Simulation summary

crystal & case & method & result \\
\hline
cubic diamond (carbon) & defect pair of sulfur on a lattice site and oxygen on a lattice site, charge +1, spin 1/2, about Cs symmetry & PBEsol on HSE06 geometries & spin population summed over all C atoms 0.88 electrons; spin population summed over all O atoms 0.09 electrons; spin population summed over all S atoms 0.03 electrons \\
4H-silicon carbide & silicon-site iridium, 4H polytype, charge -2, spin 3/2, on the hexagonal site of Si, about C3v symmetry & HSE06 & spin population summed over all C atoms 1.08 electrons; spin population summed over all Ir atoms 1.29 electrons; spin population summed over all Si atoms 0.63 electrons \\